Ag2 F9 K3 Mg1 (space group P4/mmm); DFT (r2SCAN); Ag 4d partial density of states at the Fermi level per eV per Ag atom 0.90; F 2p partial density of states at the Fermi level per eV per F atom 0.14
Cu3 Nb1 S2 Te2 (space group Cmm2); DFT (r2SCAN); me* (DOS) 1.3 m0; CB effective density of states at room temperature 3.6e+19 per cm³; energy of the next conduction band above the lowest one 0.40 eV; effective hole mass 0.57 m0; hole DOS effective mass 0.60 m0; effective density of states in the valence band at room temperature 1.2e+19 per cm³